DFT results

TiCoAl₂ (P4/mmm); DFT-r2SCAN; absorption of a small sphere in water (400 to 700 nm) 15 μm²/μm³; absorption of a small sphere in water (700 to 1350 nm) 6.4 μm²/μm³
La₃Pt₂Cu₄ (C2/m); DFT-r2SCAN; absorption of a small sphere in water (400 to 700 nm) 18 μm²/μm³; absorption of a small sphere in water (700 to 1350 nm) 6.5 μm²/μm³